Simulation summary

When Co(cyclo[CCHCHCHCH]) adsorbed on Co/Si-terminated CoSi2(110) is calculated with rev-vdW-DF2 (remark: this method missed its lab check), the E_form (ref. Co(s), CH4(g), H2(g)) is 4.61 eV.
We ran transition-state theory on rev-vdW-DF2//r2SCAN+rVV10 on the reaction O-H* + RuO4 → O-RuO3(OH)* at a full inhibitor layer of 2,2,6,6-tetramethyl-3,5-heptanedione (enol) (bound by Hthd + OH* → C11H19O2* + H2O; 1.4 per nm²), less one molecule per cell, on non-crystalline SiO2 with 4.1 surface OH groups per square nanometer (lateral cell area 1.45 nm², under 10 Pa of gas) (remark: not checked against measurements; one patch of a glass that a learned potential made; the slab has a lower form; with estimated vibrations) and found that its log10 of the rate constant from the adsorbed state in s⁻¹ at 250 °C is 1.9.
We ran rev-vdW-DF2 on adsorbed BHCl2 on W(110) (remark: this method missed its lab check on binding energies) and found that its G_ads (harmonic), 10 Pa, 200 °C is -1.16 eV, its G_ads (harmonic), 10 Pa, 300 °C is -0.90 eV and its G_ads (harmonic), 10 Pa, 400 °C is -0.63 eV.
When the gas-phase ion-pair formation e⁻ + PdCp(NH2) → Pd(NH2)⁺ + Cp⁻ + e⁻ is calculated with B2GP-PLYP-D3(BJ)//ωB97X-D3(BJ) (remark: not checked against measurements), the thermochemical threshold at 0 K is 8.57 eV.
We ran ωB97X-D3(BJ) on gaseous TiCl3(StBu)⁻ (doublet, anion of: (tert-butanethiolato)trichlorotitanium) and found that its ZPE is 3.481 eV.
We ran optB88-vdW//r2SCAN+rVV10 on MoOCl4 adsorbed on a full inhibitor layer of pyridine (bound by pyridine → C5H4N* + ½ H2; 4.5 per nm²) on clean TiN (100) facet (1.78 nm² supercell) (remark: not checked against measurements; the adsorbed precursor is ionized, so this holds only at about one per cell) and found that its molecular adsorption energy (negative if bound) is -2.55 eV.
We ran r2SCAN meta-GGA on an O atom (bonded to 3 In and 1 Zn; 3.18 Å from the defect) at an O vacancy holding one H (charge +1; as H on metal; the missing O was bonded to 1 In, 1 Ga and 2 Zn; nearest metals Ga at 1.9 Å, Zn at 2.0 Å, In at 2.1 Å, Zn at 2.6 Å and Ga at 3.5 Å) in a-InGaZnO4 cooled at a rate of 270 × 10¹² K/s (remark: not checked against measurements; a learned potential made the glass; without the cell's charged background, about 0.2 eV higher per unit of positive charge; with the core hole its sign may differ) and found that its O 1s BE shift (initial state only) vs. mean O BE of the defect-free film is 0.06 eV and its O 1s binding energy shift without final-state effects, relative to the same atom in the absence of the defect is 0.44 eV.
We ran B2GP-PLYP-D3(BJ)//ωB97X-D3(BJ) on NbOBr⁻ formation by electron attachment to gas-phase NbO2Br with loss of a neutral oxygen atom (remark: not checked against measurements) and found that its thermochemical threshold at 0 K is 5.27 eV.